Simulation summary

Q: What does DFT-r2SCAN give for Be<sub>2</sub>SSe (#122) (at 15 GPa)?
A: The lowest optical phonon at the zone centre (negative if imaginary) is 164.6 cm⁻¹, the mean lattice thermal conductivity at 300 K is 90.63 W/(m K), the lattice thermal conductivity across the c axis at 300 K is 90.46 W/(m K), the lattice thermal conductivity along the c axis at 300 K is 90.97 W/(m K) and the mean lattice thermal conductivity at 300 K with a single isotope of each element is 122.3 W/(m K).

Task: estimate the PET-OMAD-S (machine-learned potential) result for Rh<sub>2</sub>CuGa (#225) (remark: without LO-TO splitting).
Answer: highest zone-center phonon 228 cm⁻¹

Q: What does DFT-r2SCAN give for Cs<sub>2</sub>RuBr<sub>5</sub>Cl (#107)?
A: The volume is 34.4 Å³ per atom.

Q: What does MACE-MPA-0 (machine-learned potential) give for La<sub>4</sub>Si<sub>3</sub>GeO<sub>14</sub> (#6)?
A: The bulk modulus is 87 GPa.